Computed values

AgCuZnSiTe4 in No. 82; HSE06 hybrid DFT; calculated min. direct gap 1.01 eV; calculated Eg^SOC 0.78 eV; calculated density 5.65 g/cc; signed distance to the hull of all other phases (positive above) 26 meV per atom
pyrite-type platinum dibismuthide (1 1 1) in No. 205; r²SCAN+rVV10; surface energy γ 0.9 J m⁻²